Compound	Space group	System	Method	Strain energy [meV/atom]	Average in-plane stress (tensile positive) [GPa]
chromium manganese arsenide (CrMnAs2)	Pmn21	+1% biaxial strain in (100), no Poisson relaxation	MACE-MPA-0 (machine-learned potential)	1.604	1.640
Fe4STe3	P4mm	+4.5% biaxial strain in the (001) plane, other dimensions held	rev-vdW-DF2	34.88	5.703